Computed values

| crystal | symmetry | system | method | remark | result |
|---|---|---|---|---|---|
| Ag₂MnSi | Fm3̄m | - | r2SCAN | - | electronic DOS in a window of about ±0.2 eV centered on the Fermi energy 0.243 states/eV per atom; avg. Fermi velocity vF 8.255 10⁵ m/s; spin polarisation in the vicinity of the Fermi level -19.96 %; largest single-site spin moment (m_max) 4.136 μ_B |
| TaGeSi | Fdd2 | +1% uniaxial strain along [100] | PBEsol | - | electronic DOS in a window of about ±0.2 eV centered on the Fermi energy 0.351 states/eV per atom; strain-induced change in total energy 1.520 meV atom⁻¹; uniaxial stress (tension positive) 3.130 GPa |
| CuSb2GaSe5 | P3m1 | - | rVV10 | - | electronic DOS in a window of about ±0.2 eV centered on the Fermi energy 0.228 states/eV per atom |
| ordered VSe₀.₅S₀.₅ | P6̄m2 | - | PBE | - | electronic DOS in a window of about ±0.2 eV centered on the Fermi energy 0.861 states/eV per atom; avg. Fermi velocity vF 3.060 10⁵ m/s |
| Ga₂NP | P3m1 | - | RPBE | - | electronic DOS in a window of about ±0.2 eV centered on the Fermi energy 0.083 states/eV per atom |
| antimony | Pm3̄m | - | SCAN | doubtful | electronic DOS in a window of about ±0.2 eV centered on the Fermi energy 0.486 states/eV per atom |
| NbTi₃Si₂Ge₂ | Pmm2 | +1.6% biaxial strain in the (001) plane, other dimensions held | r2SCAN | - | electronic DOS in a window of about ±0.2 eV centered on the Fermi energy 0.470 states/eV per atom; strain-induced change in total energy 8.393 meV atom⁻¹; ⟨σ∥⟩ (tension positive) 5.457 GPa |
| LaNi₂Ge₂ | I4/mmm | - | rVV10 | - | electronic DOS in a window of about ±0.2 eV centered on the Fermi energy 0.816 states/eV per atom |
| BaAlGe | P-6m2 | - | PBEsol | - | electronic DOS in a window of about ±0.2 eV centered on the Fermi energy 0.568 states/eV per atom; avg. Fermi velocity vF 4.325 10⁵ m/s |
| WNbCo₆ | P4/mmm | +1.2% biaxial strain in the (001) plane | LDA | - | electronic DOS in a window of about ±0.2 eV centered on the Fermi energy 1.014 states/eV per atom |
| Ta4CN3 | P-3m1 | - | LDA | - | electronic DOS in a window of about ±0.2 eV centered on the Fermi energy 0.310 states/eV per atom |
| RuFe | Cm | - | PBEsol | doubtful | electronic DOS in a window of about ±0.2 eV centered on the Fermi energy 1.428 states/eV per atom |
| MnCoNi₆ | P4/mmm | - | PW91 | - | electronic DOS in a window of about ±0.2 eV centered on the Fermi energy 1.089 states/eV per atom; spin polarisation in the vicinity of the Fermi level -64.89 %; largest single-site spin moment (m_max) 3.371 μ_B |
| ordered ReSe₁.₅Te₀.₅ | P3m1 | - | optB88-vdW | - | electronic DOS in a window of about ±0.2 eV centered on the Fermi energy 0.847 states/eV per atom; spin polarisation in the vicinity of the Fermi level 6.90 %; largest single-site spin moment (m_max) 0.167 μ_B |
| TiZrNTe₂ | - | 2D slab, +1.5% biaxial strain in its plane | PBEsol | - | electronic DOS in a window of about ±0.2 eV centered on the Fermi energy 0.386 states/eV per atom; strain-induced change in total energy 6.180 meV atom⁻¹; mean in-plane stress (σxx + σyy)/2 (negative in compression) 3.336 N/m |
| HfTa₂C₃ | P3̄m1 | - | rev-vdW-DF2 | - | electronic DOS in a window of about ±0.2 eV centered on the Fermi energy 0.267 states/eV per atom |
| Ag2Cu2Al3 | I4mm | +1% biaxial strain in the (001) plane | WC | - | electronic DOS in a window of about ±0.2 eV centered on the Fermi energy 0.219 states/eV per atom |
| zirconium carbosulfide MAX phase | - | at 7.5 GPa | PBE | - | electronic DOS in a window of about ±0.2 eV centered on the Fermi energy 0.187 states/eV per atom |
| NiPd | P6̄m2 | - | PBE | - | electronic DOS in a window of about ±0.2 eV centered on the Fermi energy 1.933 states/eV per atom; spin polarisation in the vicinity of the Fermi level -82.72 %; largest single-site spin moment (m_max) 0.835 μ_B |
| nickel monoaluminide | R3̄m | +4.5% biaxial strain in the (0001) plane | PBEsol | - | electronic DOS in a window of about ±0.2 eV centered on the Fermi energy 0.392 states/eV per atom; avg. Fermi velocity vF 6.638 10⁵ m/s; strain-induced change in total energy 39.47 meV atom⁻¹; ⟨σ∥⟩ (tension positive) 10.51 GPa |
| VSiC₂ | P3m1 | - | PBEsol | - | electronic DOS in a window of about ±0.2 eV centered on the Fermi energy 0.423 states/eV per atom |
| NiSb2Te4 | - | sheet, +1% biaxial strain in its plane | PBEsol | - | electronic DOS in a window of about ±0.2 eV centered on the Fermi energy 0.833 states/eV per atom |
| R8 germanium | - | - | AM05 | - | electronic DOS in a window of about ±0.2 eV centered on the Fermi energy 0.128 states/eV per atom |
| Co₄Al₃Fe | P4/mmm | +2% biaxial strain in the (100) plane | LDA | - | electronic DOS in a window of about ±0.2 eV centered on the Fermi energy 0.393 states/eV per atom; spin polarisation in the vicinity of the Fermi level 36.04 %; largest single-site spin moment (m_max) 2.836 μ_B |
| NbWMoS₆ | - | 2D slab | r2SCAN | - | electronic DOS in a window of about ±0.2 eV centered on the Fermi energy 0.321 states/eV per atom |
| PdCoOSe | R3m | -1.5% uniaxial strain along [0001] | r2SCAN | - | electronic DOS in a window of about ±0.2 eV centered on the Fermi energy 0.388 states/eV per atom; avg. Fermi velocity vF 3.097 10⁵ m/s |
| Mo₄CoPtNi₂ | P4/mmm | - | PBEsol | - | electronic DOS in a window of about ±0.2 eV centered on the Fermi energy 0.808 states/eV per atom; spin polarisation in the vicinity of the Fermi level 4.19 %; largest single-site spin moment (m_max) 0.759 μ_B |
| LiAg2Al | P4/mmm | +1% biaxial strain in the (001) plane | BLYP | - | electronic DOS in a window of about ±0.2 eV centered on the Fermi energy 0.284 states/eV per atom; avg. Fermi velocity vF 11.27 10⁵ m/s; strain-induced change in total energy 0.587 meV atom⁻¹; ⟨σ∥⟩ (tension positive) 0.889 GPa |
| Ba₂HfSnTe₆ | P3̄m1 | at 3 GPa | PBE | - | electronic DOS in a window of about ±0.2 eV centered on the Fermi energy 0.414 states/eV per atom |
| ZrNb₃Si₄ | Pmm2 | - | PBEsol | - | electronic DOS in a window of about ±0.2 eV centered on the Fermi energy 0.493 states/eV per atom |
| AgCu₄Al₅ | C2/m | +3.6% uniaxial strain along [010] | PBEsol | - | electronic DOS in a window of about ±0.2 eV centered on the Fermi energy 0.220 states/eV per atom |
| Ag₂CuSn | P2₁/m | -1.5% biaxial strain in the (010) plane | PBEsol | - | electronic DOS in a window of about ±0.2 eV centered on the Fermi energy 0.248 states/eV per atom; strain-induced change in total energy 3.509 meV atom⁻¹; ⟨σ∥⟩ (tension positive) -2.106 GPa |